| Compound | Space group | System | Method | Result | measured |
|---|---|---|---|---|---|
| Al3PAs2 | P3m1, No. 156 | (11-20) facet, 9.9 Å slab | HSE03 | electron affinity 4.53 eV | - |
| ordered GaTe0.5Se0.5 | - | 2D form | revPBE | ionization energy 5.21 eV | - |
| ordered Mg0.5Zn0.5O | P3m1, No. 156 | - | AM05 | volume per atom 11.9 Å3/atom | - |
| spinel Si2GeN4 | - | - | PET-OMat-S+D3(BJ) (machine-learned potential) | formation enthalpy -0.90 eV/atom | - |
| Fe2Ni | I4/mmm, No. 139 | neutral V_{Fe}, supercell size: 27 atoms, chemical potential limit: Ni-rich | DFT-PBE | E_f 1.83 eV | - |
| In2SeS | P-3m1 | - | PBE+D3 | effective mass of electrons 0.10 m_0 | - |
| H4Pb2CuO4BrCl | P4mm, No. 99 | - | DFT-PBEsol | magnetic moment per atom 0.08 Bohr magnetons per atom | - |
| Ga2AlAs2Sb | P3m1 | (11-20) surface, 6.3 Å film | DFT-PBE | electron affinity 4.73 eV | - |
| wolframite InTaO4 | P2/c | neutral O vacancy (next to 1 In and 2 Ta), 24-atom cell | DFT-PBE | calculated maximum gap around the Fermi energy 2.151 eV; calculated HOMO-LUMO gap 2.151 eV | - |
| NaAlGe | P4/nmm | (100) surface, 10.4 Å film | DFT-PBEsol | surface energy σ 0.64 J/m2 | - |
| In2O3 | C2/m, No. 12 | (100) facet, 17.4 Å slab | HSE06@PBE | ionization energy 7.44 eV | In2O3 (Ia-3): ionisation energy 8.15 eV |
| Sn2GeSeTe2 | P3m1 | (11-20) surface, 6.5 Å film | DFT-PBE | electron affinity 4.15 eV | - |